| Formula | Space group | System | Method | Remark | Result |
|---|---|---|---|---|---|
| Li2MgZnN2 | R3m | neutral lithium-site vacancy (site 1 of 2), 24 atoms per supercell, pure elements as reference | DFT (LDA) | doubtful: it includes the strain energy of another functional's geometry | formation energy E_f 2.1 eV |
| SnGe4Se2Te3 | R3m | (11-20) surface plane, film thickness 8.3 Å | DFT (r2SCAN) | - | conduction band minimum below the vacuum level 4.1 eV |
| Pd12In3Sb | P4/mmm | neutral palladium-site vacancy (site 1 of 5), periodic cell with 32 atoms | DFT (r2SCAN) | - | near-Fermi-level density of states (DOS, window half-width ≈ 0.4 eV) 0.561 states/eV per atom |
| CaCoMnGe2 | I-4m2 | neutral germanium on the manganese site, 25 atoms per supercell, pure elements as reference | MACE-MPA-0 (machine-learned potential) | - | formation energy E_f 1.0 eV |